| Compound | System | Functional | Remark | Solute segregation energy with respect to the most stable solute site in bulk Rh (negative for attraction) [eV] |
|---|---|---|---|---|
| interstitial C at the asymmetric 35.4° grain boundary (1 -4 1)/(-11 -4 5) (Σ27) in fcc Rh | site ranked 67 of 129 from the most stable by a learned potential, 1.09 solute atoms per nm² | RPBE | not checked against measurements | -0.06 |